At the HSE06//r2SCAN+rVV10 level, the reaction HF(g) → HF(surface, split or whole) on hydroxylated bixbyite Y2O3(111) (3.1 bridging OH/nm²) after adsorption of 4.1 HF/nm² (in-plane supercell area: 1.94 nm2) (remark: not checked against measurements) shows an average reaction energy from zero to this coverage of -2.02 eV and an incremental reaction energy, averaged from 3.1 per nm² up to this coverage of -1.90 eV.
According to rev-vdW-DF2, CH3CH2CH2C on the Al/Sc-terminated (111) surface of Al3Sc has a net Bader charge of the adsorbate of -1.81 e, a ΔΦ_ads at an area of 1.16 nm² per adsorbate of -0.19 eV and a maximum harmonic vibrational wavenumber of the adsorbate of 3010 cm⁻¹.